crystal	space group	method	result
CsCuSb2Cl8	P-1	r²SCAN+rVV10	closest Cu–Cl contact distance 2.11 Å; closest Sb–Cl contact distance 2.37 Å; closest Cs–Cl contact distance 3.56 Å
tetragonal Pt3Al intermetallic	I4/mcm	r2SCAN	absorptive part of the interband relative permittivity at 0.5 eV 29; absorptive part of the interband relative permittivity at 0.75 eV 77; absorptive part of the interband relative permittivity at 1 eV 36; absorptive part of the interband relative permittivity at 1.25 eV 22; absorptive part of the interband relative permittivity at 1.5 eV 20; absorptive part of the interband relative permittivity at 2 eV 30
tetragonal silver bismuth fluoride (Ag4BiF10)	I4/m	r2SCAN	mean Ag Bader volume 15.8 Å^3; mean Bi Bader volume 15.9 Å^3; mean F Bader volume 12.8 Å^3
monoclinic rubidium strontium neptunium oxide (Rb2Sr2NpO6)	C2/m	r²SCAN+U	mean Bader charge on rubidium atoms 0.84 e; mean Bader charge on strontium atoms 1.58 e; mean Bader charge on neptunium atoms 2.74 e; mean Bader charge on oxygen atoms -1.27 e
cubic lanthanum yttrium sulfide (La6YS8)	Fm-3m	r²SCAN+rVV10	L* 39; a* 2; colour coordinate b* -2; CIELAB chroma C* 3
BiF4	I41/amd	r2SCAN	absorptive part of the interband relative permittivity at 3 eV 0.47; absorptive part of the interband relative permittivity at 5 eV 2.7
tetragonal Sr4BiPO	I4mm	r²SCAN+rVV10	B/G ratio 1.50; longitudinal elastic wave velocity (v_l) 4.18 km s⁻¹; transverse sound velocity 2.48 km s⁻¹; average acoustic velocity 2.75 km s⁻¹; θ_D 266 K; minimum phonon thermal conductivity 0.54 W/mK
monoclinic silver gallium telluride (AgGaTe3)	C2/c	r²SCAN+rVV10	closest Ga–Te contact distance 2.63 Å; closest Ag–Te contact distance 2.71 Å
hexagonal strontium rhodium germanide (SrRh6Ge4)	P-6m2	r2SCAN	Rh 4d PDOS per atom integrated over occupied states 8.4; barycentre of the filled part of the Rh 4d band referenced to the Fermi energy -2.49 eV; Ge 4s PDOS per atom integrated over occupied states 1.4; barycentre of the filled part of the Ge 4s band referenced to the Fermi energy -9.26 eV; Ge 4p PDOS per atom integrated over occupied states 2.7; barycentre of the filled part of the Ge 4p band referenced to the Fermi energy -3.89 eV
orthorhombic SrAu10In intermetallic	Pmmm	r2SCAN	N(E_F) 0.34 per eV per atom
orthorhombic Mg3Ga2Al2 intermetallic	Immm	r2SCAN	heat of formation -0.1 eV per atom
orthorhombic calcium iron silicide (CaFe5Si3)	Cmcm	r2SCAN	closest Fe–Si contact distance 2.31 Å; closest Ca–Si contact distance 2.98 Å
Ag2Au6Ga	Immm	r2SCAN	mean Bader charge on silver atoms 0.25 e; mean Bader charge on gold atoms -0.23 e; mean Bader charge on gallium atoms 0.86 e
K2HfCl6	P21/c	r²SCAN+rVV10	hole effective mass at 11° from the c* axis 3.5 m_e; hole effective mass at 11° from the a axis 6.1 m_e; hole eff. mass (b direction) 6.2 m_e
monoclinic GeSi2O6	C2/c	r2SCAN	electron effective mass perpendicular to the bc plane 0.51 m_e; conduction-band effective mass along b 0.55 m_e; m_e*[001] 0.64 m_e
hexagonal Nb4C2BiS	P-6m2	r2SCAN	heat of formation -0.6 eV per atom
orthorhombic potassium barium fluoride (K3Ba2F8)	Cmmm	r2SCAN	calculated insulating-spin bandgap 7.63 eV
tetragonal BaCoSn intermetallic	P4/nmm	r²SCAN+rVV10	maximum spin moment within an atomic sphere 1.82 μB
monoclinic strontium vanadium oxide (SrV7O12)	C2/m	r²SCAN+U	mean Sr Bader volume 14.4 Å^3; mean V Bader volume 8.0 Å^3; mean O Bader volume 11.5 Å^3
orthorhombic Mg2CuAg5 intermetallic	Pbam	r2SCAN	absorptive part of the interband relative permittivity at 3 eV 7.6; absorptive part of the interband relative permittivity at 5 eV 3.5
trigonal Nb3Mn8Ir intermetallic	P3m1	r2SCAN	heat of formation -0.1 eV per atom
hexagonal CaCuIn intermetallic	P-62m	r2SCAN	unscreened free-carrier plasma energy ħω_p 5.06 eV; minimum Drude plasma frequency over polarization directions 4.55 eV; lowest plasmon energy ħω_pl 2.70 eV; transparency window width above the plasmon energy 0.00 eV; LSPR quality factor −ε′/ε″ (λ = 633 nm) 0.54; solar absorptivity of the opaque material 32 %
tetragonal CaSc2Rh3 intermetallic	P4/mmm	r2SCAN	hyperbolic bandwidth 0.00 eV; average interband ε₂ between 800 and 2500 nm 33
tetragonal strontium gold fluoride (SrAu2F8)	I-4	r2SCAN	pressure coefficient of the band gap dE_g/dP 9.0 meV/GPa; calculated change in band gap per unit volumetric strain -0.25 eV; calculated volume deformation potential of the minimum direct band gap -0.25 eV; bulk modulus 27.2 GPa